Calculations on the reaction SiH2* → SiH* + H* (decomposition of an adsorbed fragment; the group's H moves to a surface Si atom that is bonded to its site) bridging neighbouring atoms of two dimers in one row (Si and Si) on otherwise bare Si(001)-(2×1) (2.36 nm² simulation cell) with transition-state theory on RPBE//r²SCAN+rVV10 (remark: r2SCAN+rVV10 missed its lab check on barriers; the reference surface relaxed to a lower form) yield a log10 of the rate coefficient for crossing the barrier, in s⁻¹, at 400 °C of 7.6, a log10 of the rate coefficient for crossing the barrier, in s⁻¹, at 600 °C of 8.9, a log10 of the rate coefficient for crossing the barrier, in s⁻¹, at 800 °C of 9.7 and a log10 of the rate coefficient for crossing the barrier, in s⁻¹, at 1000 °C of 10.2.